compound & space group & system & functional & remark & result \\
\hline
Sc$_{2}$Ge$_{2}$Se$_{7}$ & C2/m & - & GGA-PBEsol & - & energy of formation -0.69 eV per atom \\
Ti2Pt & I4/mmm & - & HSE03 & - & volume 15.8 Å³ per atom \\
TiAuZnGa & Pmmm & - & PET-OMat-S (machine-learned potential) & - & shear modulus (Hill average) 44.22 GPa; Young's modulus (Hill average) 117.4 GPa; Poisson's ratio (Hill average) 0.328; longitudinal speed of sound in a polycrystal 4.197 km/s; transverse speed of sound in a polycrystal 2.124 km/s; elastic Debye temperature 280.8 K \\
Li2PbGeTe4 & I-42m & - & rev-vdW-DF2 & - & volume 30.5 Å³ per atom \\
SrZn3Ag2 & P6/mmm & - & r²SCAN & - & resistivity times mean free path, ρλ (along c) 9.936 10⁻¹⁶ Ω m² \\
CaNbSbO$_{6}$ & Cm & - & GGA-PBEsol & - & shear modulus (Hill average) 47.13 GPa; Young's modulus (Hill average) 120.8 GPa; highest zone-centre vibration of the computed cell 836.9 cm⁻¹; energy of mixing from CaNb2O6 and CaSb2O6 in the C2/m structure 20.29 meV/atom; Poisson's ratio (Hill average) 0.282; longitudinal speed of sound in a polycrystal 5.750 km/s \\
AgAuTe$_{2}$ & P3m1 & - & OFR2 & - & energy of formation 0.07 eV per atom \\
SrMgO$_{2}$ & P4/nmm & - & GGA-PBEsol & - & mean electron mass 0.55 electron masses \\
ordered ZrIn$_{0.5}$Al$_{0.5}$ & P4/mmm & biaxial ε$_{∥}$ = -0.5%, (100) plane & PET-MAD-S 1.6 (machine-learned potential) & - & volume 20.4 Å³ per atom \\
SrScAs & P4/nmm & - & HSE & - & density of states within about 0.2 eV of the Fermi level 0.489 states/eV per atom \\
RhAsTe & Pca2$_{1}$ & - & GGA-PBEsol & doubtful & static permittivity 31.3 \\
SrHfF6 & Fm-3m & on the lattice of CaHfF6 & r²SCAN & without LO-TO splitting & top optical phonon 717 cm⁻¹ \\
GaGeSb & R$\bar{3}$m & - & PET-OMAD-S (machine-learned potential) & - & elastic constant C44 21.41 GPa; Poisson's ratio (Hill average) 0.292; Vickers hardness (empirical estimate) 3.626 GPa; longitudinal speed of sound in a polycrystal 3.873 km/s; transverse speed of sound in a polycrystal 2.099 km/s; elastic Debye temperature 232.9 K \\
SrYAl4 & F-43m & -0.5% biaxial strain in the (110) plane & HSE12s+SOC & - & theoretical band gap 0.00 eV \\
ordered Sn$_{0.25}$Si$_{0.75}$O$_{2}$ & Pmmm & - & MS-B86bl & - & energy of formation -2.11 eV per atom \\
CN & Pnnm & +1% uniaxial strain along [010], other dimensions held & MACE-MPA-0+D3(BJ) (machine-learned potential) & - & lowest optical phonon at the zone centre (negative if imaginary) 284.3 cm⁻¹ \\
LaRh$_{2}$Zn$_{3}$ & P6/mmm & uniaxial strain ∥ [1$\bar{1}$00]: -1% & r²SCAN & without LO-TO splitting & top optical phonon 239 cm⁻¹ \\
SnPb3Ge4Si4 & P1 & - & LAK & doubtful: it includes the strain energy of another functional's geometry & energy of formation 0.24 eV per atom \\
CdZn3O4 & P-4m2 & -1% uniaxial strain along [001] & optB86b-vdW & - & volume 13.1 Å³ per atom \\
Ba$_{3}$Ti$_{2}$S$_{7}$ & I4/mmm & 0.5 GPa & GGA-PBEsol & - & volume 23.1 Å³ per atom \\
W$_{2}$Ag$_{2}$CuAl$_{3}$ & P4mm & - & LDA & - & volume 14.7 Å³ per atom \\
ordered PbGe$_{0.5}$Sn$_{0.5}$ & R$\bar{3}$m & - & r²SCAN & - & density 7.118 g/cm³; mean distance to the nearest neighbour 2.760 Å; lattice constant a 4.628 Å; lattice constant c 45.70 Å; mean distance from the Pb site to its 4 nearest neighbours 2.877 Å \\
ordered Zn$_{0.25}$Cd$_{0.5}$Hg$_{0.25}$S & P$\bar{4}$2m & - & r2SCANh & - & theoretical band gap 1.76 eV \\
BaPtS & P6$_{3}$/mmc & - & GGA-PBEsol & - & volume 22.9 Å³ per atom \\
MgRhZn & Amm2 & biaxial ε$_{∥}$ = +2%, (100) plane & GGA-PBEsol & without LO-TO splitting & top optical phonon 332 cm⁻¹ \\
MgLa2Al & P4/mmm & - & HSE & - & volume 29.5 Å³ per atom \\
Ga$_{4}$GeAs$_{2}$Se & I$\bar{4}$2m & - & SevenNet-0 (machine-learned potential) & - & elastic constant C44 21.65 GPa; Poisson's ratio (Hill average) 0.319; longitudinal speed of sound in a polycrystal 3.821 km/s; transverse speed of sound in a polycrystal 1.968 km/s; elastic Debye temperature 227.5 K \\
CdI2-type hafnium disulphide & - & uniaxial strain ∥ [1$\bar{1}$00]: +3.6% & r2SCAN+D3(BJ) & - & theoretical smallest direct gap 1.986 eV \\
silver aluminium telluride & Pmn2$_{1}$ & +1.6% (100) biaxial strain, out-of-plane dimension fixed & PET-OMat-S (machine-learned potential) & - & lowest optical phonon at the zone centre (negative if imaginary) 27.46 cm⁻¹ \\
Ti$_{2}$TaVC$_{4}$ & P2/m & - & r²SCAN & - & resistivity at 300 K 31.5 μΩ cm \\
Na$_{2}$LiTaO$_{4}$ & Cm & - & SevenNet-l3i5 (machine-learned potential) & - & shear modulus (Hill average) 25.11 GPa; Young's modulus (Hill average) 66.25 GPa; highest zone-centre vibration of the computed cell 716.8 cm⁻¹; Poisson's ratio (Hill average) 0.319; longitudinal speed of sound in a polycrystal 4.245 km/s; transverse speed of sound in a polycrystal 2.188 km/s \\
TaNb$_{2}$Ge$_{6}$ & C222 & - & GGA-PBEsol & - & volume 15.9 Å³ per atom \\